- Au$_3$In$_2$Sn$_4$ in P3m1: DFT (r2SCAN) theoretical density 9.70 g/cm^3, cohesive energy E$_c$ 3.26 eV per atom, Fermi-level density of states 0.324 per eV per atom
- AuI$_2$Tl in P4$_2$/m: hybrid DFT (HSE06) average volume per atom 55.1 Å3/atom
- ScOI in Pmmn: DFT (r2SCAN) magnetization M 0.00 μB/atom
- LuN$_3$W in Pmc2$_1$: hybrid DFT (HSE06) computed electronic band gap 2.04 eV